{"compound": "Ti substituting for Co at the coincidence interface of Si-terminated CoSi2(111) with N-terminated WC-type TaN(0001)", "system": "one solute atom per 0.86 nm², matched at 7:12 surface cells, rotated by 10.9°, TaN strained by -2.2% and -2.2%", "method": "r²SCAN", "remark": "not checked against measurements; an idealized interface, with no sites tried inside the TaN; a lower structure may exist; the clean interface may be only metastable; the conductor would break within itself first; the fracture surfaces are metastable", "free-surface segregation energy from its most stable form, off the lattice sites beside an empty Co site, in bulk CoSi2 (negative if bound) (solute on the TaN fracture surface) [eV]": -4.03}